Computed values

r2SCAN meta-GGA run on ε-Sn2Au finished: calculated band gap = 0.0 eV; vs measured: band gap 0 eV (a metal, no gap)
r2SCAN meta-GGA run on SnScO2 (No. 166) finished: calculated band gap = 0.0 eV
DD-r2SCANH with spin-orbit coupling run on HgMg4Se5 (No. 119) finished: calculated band gap = 2.9 eV
DD-r2SCANH with spin-orbit coupling run on AlHg2AgS4 (No. 121) finished: calculated band gap = 1.8 eV
HSE06 hybrid DFT run on InYTe3 (No. 40) finished: calculated band gap = 1.4 eV
HSE06 hybrid DFT run on schiavinatoite (NbBO4) finished: calculated band gap = 4.3 eV
HSE06 hybrid DFT run on Ho3CoO6 (Cmc21) (remark: 4f levels left out) finished: calculated band gap = 3.3 eV
HSE06 hybrid DFT run on CdHg2Te3 (No. 36) finished: calculated band gap = 0.5 eV